monoclinic AuPt₅ (No. 10); optB88-vdW; average DOS within approximately ±0.4 eV of the Fermi level: 1.303 states/eV per atom